Calculated properties

According to r2SCAN+rVV10, CuGa3Bi2Te2 (P-4m2) has a computed band gap of 0.0 eV.

According to HSE, CsNaMg$_2$P$_2$ (P4mm, #99) has a computed band gap of 1.8 eV.

At the HSE level, YAlF$_6$ (Fm-3m, #225) ((001) biaxial strain, ε = +3%) shows a computed band gap of 9.2 eV.

At the PBEsol+D3(BJ)+U level, ordered CdS0.25Se0.25Te0.5 (I-42m) shows a computed band gap of 0.5 eV.

According to r2SCAN+D3(BJ)-ATM, Fr2CsH3 (I4/mmm) has a computed band gap of 2.4 eV.

According to HSE, AlB$_2$N$_3$ (Cm, #8) (under uniaxial strain of -2% in the [100] direction) has a computed band gap of 4.0 eV.

At the HSE level, Ba$_2$SrPbSe$_4$ (P2/m, #10) ((001) biaxial strain, ε = +2.25%) shows a computed band gap of 2.8 eV.

At the HSE level, Co$_2$AgAl$_2$ (Cm, #8) shows a computed band gap of 0.0 eV.

According to PBEsol+DMFT, TiAsPS6 (R3) has a computed band gap of 1.4 eV.

According to HSE, La2AgGa3 (P3m1) (at 1.5 GPa) has a computed band gap of 0.0 eV.

At the HSE level, Ta$_4$GaC$_2$As (P-6m2, #187) (using the Ta$_4$SnC$_2$As cell parameters) shows a computed band gap of 0.0 eV.

At the HSE level, InAl$_2$P$_2$As (I-4m2, #119) shows a computed band gap of 2.2 eV.